When La3TiO6 (space group P21/c) is calculated with r2SCAN+U, the density ρ is 6.24 g/cm³ and the energy relative to competing phases is 109 meV/atom. We ran r2SCAN meta-GGA on Si3BN5 (space group #148) and found that its density ρ is 3.03 g/cm³, its energy relative to competing phases is 39 meV/atom and its energy of cohesion is 6.17 eV per atom. We ran vdW-DF3-opt2 on YRb2SbSe2S2 (space group #166) and found that its density ρ is 4.39 g/cm³ and its energy relative to competing phases is 8 meV/atom. We ran r2SCAN meta-GGA on the Ce-Co-Al compound Ce2Co3Al (space group #166) and found that its density ρ is 8.53 g/cm³, its energy relative to competing phases is 134 meV/atom, its energy of cohesion is 4.46 eV per atom and its total density of states (TDOS) at EF is 1.21 per eV per atom. When CoSe2 (space group P-3m1) is calculated with r2SCAN+rVV10, the density ρ is 6.77 g/cm³, the energy relative to competing phases is 55 meV/atom, the energy of cohesion is 3.77 eV per atom and the total density of states (TDOS) at EF is 0.55 per eV per atom. Experimentally, CoSe2 (Pa-3) has a density of 7.1618 g/cm³ (300 K). When CdCoMn2Ti2O8 (space group Imm2) is calculated with r2SCAN+U, the density ρ is 5.06 g/cm³ and the energy relative to competing phases is 55 meV/atom. When Ru2P2S (space group #12) is calculated with r2SCAN+rVV10, the density ρ is 6.69 g/cm³, the energy relative to competing phases is 268 meV/atom, the energy of cohesion is 5.18 eV per atom and the total density of states (TDOS) at EF is 0.46 per eV per atom. We ran r2SCAN meta-GGA on LiFeAlH6 (space group P312) and found that its density ρ is 2.30 g/cm³ and its energy of cohesion is 2.86 eV per atom. When lanthanum palladium germanide (La3Pd7Ge4) (space group #12) is calculated with r2SCAN meta-GGA, the density ρ is 8.97 g/cm³, the energy relative to competing phases is 34 meV/atom, the energy of cohesion is 4.85 eV per atom and the total density of states (TDOS) at EF is 0.48 per eV per atom. We ran r2SCAN meta-GGA on tantalum rhodium antimonide (TaRh6Sb) (space group #139) and found that its density ρ is 12.93 g/cm³, its energy relative to competing phases is 13 meV/atom, its energy of cohesion is 5.84 eV per atom and its total density of states (TDOS) at EF is 0.52 per eV per atom. When Fe32AsSe8S23 (space group #8) is calculated with r2SCAN meta-GGA, the density ρ is 4.15 g/cm³, the energy relative to competing phases is 10 meV/atom, the energy of cohesion is 4.25 eV per atom and the total density of states (TDOS) at EF is 0.13 per eV per atom. We ran r2SCAN meta-GGA on PtGe3 (space group P21/m) (no spin) and found that its density ρ is 9.17 g/cm³, its energy of cohesion is 4.44 eV per atom and its total density of states (TDOS) at EF is 0.234 per eV per atom.